Computed values

## polar ZrO2 (Pca2_1, No. 29) with 12.5% overall cation-site Y occupancy built up by successively filling adjacent cation layers parallel to the bc plane and 3.12% of the O positions left empty to compensate, stress-free, Zr28Y4O62 cell, uniform polarization reversal with the polar and spacer layers swapping roles
HSE06 on r2SCAN+rVV10 geometries results
remark: the polar phase is strongly distorted
calculated bandgap (at the transition state): 4.74 eV

## Ca-doped Al0.75Sc0.25N in the planar-constrained layered hexagonal phase (18.8% cation substitution, compensating vacancies at 6.25% of N sites), stress-free, one quasi-random Al27Sc12Ca9N45 cell
LDA results
remark: the same calculation in HSE06 missed its lab check
calculated bandgap (counting any defect levels): 0.74 eV